{"formula": "ordered AlP₀.₅As₀.₅", "sg": "P-4m2", "case": "(110) plane strained biaxially by -3%", "xc": "DFT (PBEsol)", "cell volume per atom [Å³ per atom]": 20.9}
{"formula": "TlK4CuO2S", "sg": "P4/mmm", "xc": "PBEsol+U", "electron band mass [m_0]": 0.45}
{"formula": "ordered Hg₀.₆Cd₀.₄Se", "sg": "R3m", "xc": "DFT (PBEsol)", "formation energy [eV atom⁻¹]": -0.35}
{"formula": "FeCr₂S₄", "sg": "C2/m", "case": "under an applied pressure of 6 GPa", "xc": "HSE06 hybrid DFT", "density of states within about 0.2 eV of the Fermi energy [states/eV per atom]": 0.179}
{"formula": "BSe", "sg": "R-3m", "case": "under an applied pressure of 1.5 GPa", "xc": "PET-OMAD-S+D3(BJ) (machine-learned potential)", "minimum optical phonon frequency ω_min at the Γ point (imaginary modes negative) [cm⁻¹]": 122.9}
{"formula": "ordered HgBr₀.₇₅Cl₀.₇₅I₀.₅", "sg": "Fmm2", "xc": "r²SCAN+D3(BJ)", "remark": "doubtful", "hole eff. mass (directional harmonic avg.) [m_0]": 0.849}
{"formula": "M-type LuTaO₄", "sg": "C2/c", "case": "uniaxially strained by -1.5% along [001], zero transverse strain", "xc": "HSE06 hybrid DFT", "computed band gap [eV]": 5.75}
{"formula": "CoAlSb", "sg": "F-43m", "xc": "SevenNet-l3i5 (machine-learned potential)", "formation energy [eV atom⁻¹]": -0.43}
{"formula": "V₂Pd₂C", "sg": "R-3m", "xc": "HSE06 hybrid DFT", "formation energy [eV atom⁻¹]": -0.50}
{"formula": "Rb₂CdF₂I₂", "sg": "I4/mmm", "case": "-1.5% equibiaxial strain in (001), other strain components zero", "xc": "SOGGA", "minimum optical phonon frequency ω_min at the Γ point (imaginary modes negative) [cm⁻¹]": 37.86, "mean clamped-ion dielectric constant": 3.519, "direction-averaged n(0)": 1.876, "Δn (n_e − n_o)": 0.152}
{"formula": "La4Ni2Zn2BC", "sg": "I4/mmm", "xc": "HSE06 hybrid DFT", "density of states within about 0.4 eV of the Fermi energy [states/eV per atom]": 0.591, "frequency of the highest optical mode at Γ in the computed cell [cm⁻¹]": 731.1}
{"formula": "NaTlO", "sg": "R-3m", "xc": "MACE-MPA-0+D3(BJ) (machine-learned potential)", "formation energy [eV atom⁻¹]": -1.07}